compound  space group  system  method  remark  result
isolated neutral Mg–La atom pair  -  lowest-energy electronic solution found, vs. two non-interacting atoms  scalar-relativistic CCSD(T)  not checked against measurements  interaction energy (0.25 Å apart) 7195.0 eV; interaction energy (0.3 Å apart) 4786.5 eV; interaction energy (0.35 Å apart) 3290.1 eV; interaction energy (0.4 Å apart) 2308.4 eV; interaction energy (0.45 Å apart) 1666.8 eV; interaction energy (0.5 Å apart) 1240.4 eV
LaIrIn5  P4/mmm  relaxed using the r2SCAN functional  PBEsol + Boltzmann transport with a constant relaxation time  the same calculation in r2SCAN missed its lab check on Hall coefficients for a constant mean free path  ordinary weak-field Hall coefficient at 295 K (negative if electron-like) (field along a) 0.831 ×10⁻¹⁰ m³/C; ordinary weak-field Hall coefficient at 295 K (negative if electron-like) (field along c) -4.23 ×10⁻¹⁰ m³/C; ordinary weak-field Hall coefficient at 295 K (negative if electron-like) (averaged over directions) -0.857 ×10⁻¹⁰ m³/C
SrHg3  P63/mmc  relaxed using the r2SCAN functional  HSE06 + Boltzmann transport with a constant relaxation time  the same calculation in r2SCAN missed its lab check on Hall coefficients for a constant mean free path; a component's sign depends on the scattering that is assumed  ordinary weak-field Hall coefficient at 295 K (negative if electron-like) (field along a) -3.07 ×10⁻¹⁰ m³/C; ordinary weak-field Hall coefficient at 295 K (negative if electron-like) (field along c) 0.029 ×10⁻¹⁰ m³/C; ordinary weak-field Hall coefficient at 295 K (negative if electron-like) (averaged over directions) -2.04 ×10⁻¹⁰ m³/C
the reaction Ta(CH3)3Cl2* + H* → Ta(CH3)2Cl2* + CH4* on N-terminated ε-TaN(10-11)  -  -  r2SCAN+rVV10//rev-vdW-DF2  the same calculation in rev-vdW-DF2 missed its lab check; a lower path, on which other bonds change too, may exist; a much lower path may exist  activation barrier from the separately adsorbed reactants 1.81 eV
reaction MoO2Br2* + Si* → MoO2Br* + SiBr* on Si-terminated hexagonal MoSi2(10-11)  -  -  r2SCAN+rVV10//rev-vdW-DF2  the same calculation in rev-vdW-DF2 missed its lab check  activation barrier from the separately adsorbed reactants 1.07 eV
isolated neutral Li–Ir atom pair  -  b = 0 trajectory on the lowest electronic state found, as a function of relative translational energy  scalar-relativistic Hartree-Fock  not checked against measurements  distance of closest approach (at 300 eV) 0.537 Å; distance of closest approach (at 1000 eV) 0.3534 Å; distance of closest approach (at 3000 eV) 0.2214 Å
Si(100)(2×1) with two F atoms per dimer (one on each Si)  -  etch step (*Si)CF3 → *SiF + CF2(g) (CF2 leaving; once the site has reacted with 2 F2; C in place of the reacting Si atom), periodic slab with a lateral area of 1.18 nm²  r2SCAN+rVV10  may include the relief of strain in an etched pit; other bonds change too  change in the cell's outward dipole (after the step, with any gaseous product gone, from the surface before the step) 0.01 e Å
amorphous InGaZnO4 of low density (5.53 g/cm³)  -  Ga atom (bonded to 4 O at 1.80 to 1.95 Å), defect-free, quenched sample 1  LAK on r2SCAN geometries  such values missed their lab check; a learned potential made the glass  quadrupole coupling C_Q of ⁷¹Ga 25.5 MHz
Ru at the bcc Mo Σ17 (530)[001] symmetric tilt grain boundary  -  Γ = 1/0.87 atoms/nm²  r2SCAN  not checked against measurements  free-surface segregation energy from a substitutional site in bulk Mo (negative if bound) (solute left where the cleavage finds it) -0.93 eV
4H-silicon carbide  -  S-for-C substitution, C_h site, net magnetic moment 1 μB when the charge is +1 and 0 μB when it is 0  HISS  from an extrapolated curve; such barriers missed their lab check, and real ones can be far lower  classical capture barrier from the configuration-coordinate curves (electron capture at charge +1) 0.00 eV
Zr_Ga substitutional defect at the 180° DW on (21-30) in wz-GaN  -  IDB*, kink density 1 per 2.5 cells, wall displacement via kink migration, charge +1, wall coverage one defect per 87 Å²  r2SCAN+rVV10  -  shortest bond of Zr (at its best place at the wall) 2.03 Å; Bader charge of Zr (at its best place at the wall) 2.32 e; shortest bond of Zr (in its preferred domain) 2.05 Å; Bader charge of Zr (in its preferred domain) 2.31 e
the gas-phase reaction Mo(CO)5 + C6H5OH → MoH(OC6H5)(CO)5  -  second reactant: a molecular model of a phenolic hydroxyl; surface modeled: an oxidised carbon mask, or a resist  transition-state theory with Eckart tunneling on ωB97M-V//ωB97X-D3(BJ)  not checked against measurements  log10 of the rate constant in cm³ molecule⁻¹ s⁻¹ (100 °C, high-pressure limit) -26.1; log10 of the rate constant in cm³ molecule⁻¹ s⁻¹ (200 °C, high-pressure limit) -23.9; log10 of the rate constant in cm³ molecule⁻¹ s⁻¹ (300 °C, high-pressure limit) -22.3; log10 of the rate constant in cm³ molecule⁻¹ s⁻¹ (400 °C, high-pressure limit) -21.2